First-principles data

Compound & Symmetry & Theory & Result \\
\hline
Ba3CaAg4 & P4/mmm & DFT (r2SCAN) & Ag–Ag nearest-neighbor distance 3.00 Å; d$_{NN}$(Ca–Ag) 3.19 Å; d$_{NN}$(Ba–Ag) 3.50 Å \\
SrLaAu & Cmcm & DFT (r2SCAN) & d$_{NN}$(La–Au) 3.07 Å; d$_{NN}$(Sr–Au) 3.35 Å \\
C$_{15}$H$_8$Co$_2$MoO$_8$ & P$\bar{1}$ & r2SCAN+rVV10 & d$_{NN}$(H–C) 1.08 Å; d$_{NN}$(C–O) 1.15 Å; C–C nearest-neighbor distance 1.42 Å; d$_{NN}$(Co–C) 1.73 Å; d$_{NN}$(Mo–C) 1.96 Å \\
Ba$_2$In$_5$P$_5$ & Pnma & r2SCAN+rVV10 & d$_{NN}$(In–P) 2.58 Å; d$_{NN}$(Ba–P) 3.23 Å \\
Mg$_4$IrZn & I4/mcm & DFT (r2SCAN) & d$_{NN}$(Mg–Ir) 2.69 Å; d$_{NN}$(Ir–Zn) 2.74 Å \\
YMg$_6$Ag$_2$ & P4/mmm & DFT (r2SCAN) & Ag–Ag nearest-neighbor distance 2.65 Å; d$_{NN}$(Mg–Ag) 2.74 Å; Mg–Mg nearest-neighbor distance 3.06 Å; d$_{NN}$(Y–Ag) 3.33 Å \\
Sc2NbC2 & C2/c & DFT (r2SCAN) & d$_{NN}$(Nb–C) 2.08 Å; d$_{NN}$(Sc–C) 2.32 Å \\
K$_3$PuO$_4$ & Cmmm & DFT (r2SCAN) & d$_{NN}$(Pu–O) 1.95 Å; d$_{NN}$(K–O) 2.66 Å \\
BaPt2SbAs & P21/m & DFT (r2SCAN) & d$_{NN}$(Pt–As) 2.55 Å; d$_{NN}$(Pt–Sb) 2.69 Å; d$_{NN}$(Ba–Pt) 3.34 Å \\
Sr2NdCu2GaO7 & Ima2 & r2SCAN+U & d$_{NN}$(Ga–O) 1.83 Å; d$_{NN}$(Cu–O) 1.95 Å; d$_{NN}$(Nd–O) 2.45 Å; d$_{NN}$(Sr–O) 2.47 Å \\
Ba2PdPt2 & Immm & DFT (r2SCAN) & Pt–Pt nearest-neighbor distance 2.74 Å; d$_{NN}$(Pd–Pt) 2.77 Å; d$_{NN}$(Ba–Pt) 3.24 Å \\
ordered Zr$_{1.5}$Ti$_{0.5}$Zn & P4/mmm & DFT (r2SCAN) & d$_{NN}$(Zr–Zn) 2.89 Å; d$_{NN}$(Zr–Ti) 2.97 Å \\
Sc$_4$Al$_3$Si & Pmm2 & DFT (r2SCAN) & d$_{NN}$(Al–Si) 2.51 Å; Al–Al nearest-neighbor distance 2.57 Å; d$_{NN}$(Sc–Si) 2.84 Å; d$_{NN}$(Sc–Al) 2.88 Å \\
PbC$_2$O$_4$ & P$\bar{1}$ & r2SCAN+rVV10 & d$_{NN}$(C–O) 1.25 Å; d$_{NN}$(Pb–O) 2.45 Å \\
Au$_5$Ga & P2$_1$/m & DFT (r2SCAN) & d$_{NN}$(Au–Ga) 2.61 Å \\
Sc$_6$RhCu$_2$ & Immm & DFT (r2SCAN) & Cu–Cu nearest-neighbor distance 2.25 Å; d$_{NN}$(Sc–Cu) 2.63 Å; d$_{NN}$(Sc–Rh) 2.70 Å \\
ZrTa$_2$Al$_4$ & I4/mmm & DFT (r2SCAN) & Al–Al nearest-neighbor distance 2.63 Å; Ta–Ta nearest-neighbor distance 2.70 Å; d$_{NN}$(Zr–Al) 2.90 Å \\
MgTi$_3$Zn$_6$ & P2$_1$/m & DFT (r2SCAN) & Zn–Zn nearest-neighbor distance 2.63 Å; d$_{NN}$(Ti–Zn) 2.70 Å; d$_{NN}$(Mg–Zn) 2.71 Å \\
La$_{12}$Co$_6$Cu & Im$\bar{3}$ & DFT (r2SCAN) & Co–Co nearest-neighbor distance 2.28 Å; d$_{NN}$(La–Co) 2.77 Å; d$_{NN}$(La–Cu) 3.67 Å \\
KGaZrCl$_6$ & P4$_2$nm & r2SCAN+rVV10 & d$_{NN}$(Zr–Cl) 2.46 Å; d$_{NN}$(Ga–Cl) 2.82 Å; d$_{NN}$(K–Cl) 3.05 Å \\
Co$_2$Sn$_3$ & P6$_3$/mmc & DFT (r2SCAN) & Co–Co nearest-neighbor distance 2.34 Å; d$_{NN}$(Co–Sn) 2.64 Å \\
YbPO$_4$ & I4$_1$/a & DFT (r2SCAN) & d$_{NN}$(P–O) 1.55 Å; d$_{NN}$(Yb–O) 2.32 Å \\
LaFe$_5$Al$_7$ & Imm2 & DFT (r2SCAN) & Fe–Fe nearest-neighbor distance 2.49 Å; d$_{NN}$(Fe–Al) 2.53 Å; d$_{NN}$(La–Al) 3.02 Å \\
Y$_2$Ag$_2$Al$_3$ & Cmcm & DFT (r2SCAN) & Al–Al nearest-neighbor distance 2.51 Å; d$_{NN}$(Ag–Al) 2.62 Å; d$_{NN}$(Y–Al) 3.10 Å \\
Ca$_4$RhGa & C2/c & DFT (r2SCAN) & d$_{NN}$(Ca–Rh) 2.94 Å; d$_{NN}$(Ca–Ga) 3.18 Å \\
CaHf$_3$TiSe$_8$ & R$\bar{3}$m & r2SCAN+rVV10 & d$_{NN}$(Ti–Se) 2.62 Å; d$_{NN}$(Hf–Se) 2.67 Å; d$_{NN}$(Ca–Se) 2.87 Å \\
RhSnIrO$_6$ & P4$_2$nm & DFT (r2SCAN) & d$_{NN}$(Ir–O) 1.95 Å; d$_{NN}$(Rh–O) 1.99 Å; d$_{NN}$(Sn–O) 2.04 Å \\
Cs$_2$BaPbSb$_2$ & Pmc2$_1$ & r2SCAN+rVV10 & d$_{NN}$(Pb–Sb) 2.96 Å; d$_{NN}$(Ba–Sb) 3.42 Å; d$_{NN}$(Cs–Pb) 3.79 Å; d$_{NN}$(Cs–Sb) 3.81 Å \\
Y2Ta4Co3C3 & C2/c & DFT (r2SCAN) & d$_{NN}$(Ta–C) 2.15 Å; d$_{NN}$(Y–C) 2.48 Å; d$_{NN}$(Ta–Co) 2.64 Å \\
NiNSe & P2$_1$/c & r2SCAN+rVV10 & N–N nearest-neighbor distance 1.09 Å; d$_{NN}$(Ni–Se) 2.35 Å \\
RbTlMgBr$_6$ & P312 & r2SCAN+rVV10 & d$_{NN}$(Mg–Br) 2.67 Å; d$_{NN}$(Tl–Br) 2.76 Å; d$_{NN}$(Rb–Br) 3.37 Å \\
CuScSnSe$_3$ & P2$_1$/m & DFT (r2SCAN) & d$_{NN}$(Cu–Se) 2.46 Å; d$_{NN}$(Sc–Se) 2.68 Å; d$_{NN}$(Sn–Se) 3.02 Å \\